DFT results

When cubic ordered Si₀.₅Sn₀.₅ in F-43m is calculated with LDA, the average volume per atom is 26.7 Å³/atom.